Crystal  Symmetry  Case  Functional  Result
Bi2TeO6  Cmce  substitutional titanium on the tellurium site  the study of a defect (r2SCAN, against HSE06's band edges)  ΔEf of the defect at midgap under optimal growth conditions for its formation 1.61 eV
HgCdTeS  R3m  nitrogen interstitial defect  the study of a defect (r2SCAN+rVV10, against HSE06's band edges)  ΔEf of the defect at midgap under optimal growth conditions for its formation 3.87 eV; ΔEf of the interstitial (EF at mid-gap, μ of the pure element) 2.84 eV
AgMg2InSe4  Cm  fluorine interstitial defect  the study of a defect (r2SCAN+rVV10, against HSE06's band edges)  ΔEf of the defect at midgap under optimal growth conditions for its formation 0.58 eV; ΔEf of the interstitial (EF at mid-gap, μ of the pure element) -3.79 eV
ordered AlSb0.5P0.5  I-42d  palladium interstitial defect  the study of a defect (r2SCAN, against HSE06's band edges)  ΔEf of the defect at midgap under optimal growth conditions for its formation 1.81 eV; ΔEf of the interstitial (EF at mid-gap, μ of the pure element) 0.50 eV
ordered Hg0.2Cd0.8S  R3m  substitutional bismuth on the sulfur site  the study of a defect (r2SCAN, against HSE06's band edges)  ΔEf of the defect at midgap under optimal growth conditions for its formation 2.07 eV
Y2ScN3  P-3m1  lithium interstitial defect  the study of a defect (r2SCAN, against HSE06's band edges)  ΔEf of the defect at midgap under optimal growth conditions for its formation 0.72 eV; ΔEf of the interstitial (EF at mid-gap, μ of the pure element) 0.72 eV
dioxomolybdenum(VI) nitrate  P2_1/c  substitutional carbon on the nitrogen site  the study of a defect (r2SCAN+rVV10, against HSE06's band edges)  ΔEf of the defect at midgap under optimal growth conditions for its formation 1.66 eV
ordered Ga0.875Al0.125P  F-43m  substitutional palladium on the aluminum site  the study of a defect (r2SCAN, against HSE06's band edges)  ΔEf of the defect at midgap under optimal growth conditions for its formation 1.98 eV; ΔHf of the defect at EF = E_VBM + Eg/2 on its energetically preferred site, in its most favorable growth limit 1.98 eV